DFT results

## product complex of the gas-phase ligand exchange Ni(tmeda)Cl2 + AlI3 → Ni(tmeda)ClI + AlClI2, triplet; tmeda: tetramethylethylenediamine
ωB97X-D3(BJ) results
Al-Cl distance (bond that the reaction forms): 2.18 Å
Al-Cl Mayer bond order (bond that the reaction forms): 0.87

## WO2(CH3)Cl + Al(CH3)3 → WO2(CH3)2 + Al(CH3)2Cl ligand-exchange transition state in the gas phase, via the spin-singlet route
ωB97X-D3(BJ) results
Al-Cl distance (forming bond): 4.00 Å
Al-Cl Mayer bond order (forming bond): 0.00

## gas-phase abstraction reaction of Al(CH3)2Cl with GeH3 to give Al(CH3)2 and GeH3Cl
ωB97X-D3(BJ) results
Al-Cl distance (reacting bond in the first reactant): 2.11 Å
Al-Cl Mayer bond order (reacting bond in the first reactant): 1.14
Hirshfeld charge on the Al in the first reactant: 0.58 e

## the reactant complex of the gas-phase ligand exchange TaHCl4 + AlH3 → TaH2Cl3 + AlH2Cl, singlet
ωB97X-D3(BJ) results
Al-Cl distance (bond that the reaction forms): 3.33 Å
Al-Cl Mayer bond order (bond that the reaction forms): 0.00

## reactant complex of the gas-phase ligand exchange Mo((CH3)3CN)2Cl2 + Al(CH3)3 → Mo((CH3)3CN)2(CH3)Cl + Al(CH3)2Cl, singlet state
ωB97X-D3(BJ) results
Al-Cl distance (bond that the reaction forms): 3.74 Å
Al-Cl Mayer bond order (bond that the reaction forms): 0.00

## product complex of the gas-phase ligand exchange MoOCl4 + Al(N(CH3)2)3 → MoO(N(CH3)2)Cl3 + Al(N(CH3)2)2Cl, singlet state
ωB97X-D3(BJ) results
Al-Cl distance (bond that the reaction forms): 2.31 Å
Al-Cl Mayer bond order (bond that the reaction forms): 0.57